At the r²SCAN molecular dynamics level, one impact of a neutral 50 eV Ar atom on pristine (100)-oriented Si0.5Ge0.5 surface with p(2×2)-ordered asymmetric dimers (normal impact, in-plane distance from the aim point 0.80 Å for outermost-layer Ge and 1.81 Å for Ge at depth 1.5 Å, sample at 0 K, depths referenced to the topmost host atom, negative outward) (remark: one trajectory, not a mean) shows a nearest-neighbor distance of the projectile at t = 0.8 fs of 3.85 Å, a nearest-neighbor distance of the projectile at t = 5 fs of 3.22 Å, a nearest-neighbor distance of the projectile at t = 9.2 fs of 2.60 Å, a nearest-neighbor distance of the projectile at t = 13.5 fs of 2.00 Å, a nearest-neighbor distance of the projectile at t = 18 fs of 1.50 Å and a nearest-neighbor distance of the projectile at t = 20.2 fs of 1.40 Å.
At the r²SCAN molecular dynamics level, one impact of a neutral 50 eV Ar atom on fluorinated (-111) facet of m-HfO2 carrying 18.3 F per nm² (0° incidence (along the normal), aimed 0.1 Å from the top Hf atom, passing an F 1.8 Å above the top at 0.54 Å and an Hf at the top at 0.10 Å, slab temperature 0 K, depths from the uppermost host atom, positive into the slab) (remark: one trajectory, not a mean) shows a nearest-neighbor distance of the projectile at t = 27.5 fs of 1.97 Å, a nearest-neighbor distance of the projectile at t = 38.2 fs of 2.00 Å, a nearest-neighbor distance of the projectile at t = 70.2 fs of 2.49 Å, a nearest-neighbor distance of the projectile at t = 100.7 fs of 3.18 Å, a nearest-neighbor distance of the projectile at t = 121.2 fs of 3.01 Å and a nearest-neighbor distance of the projectile at t = 152 fs of 3.67 Å.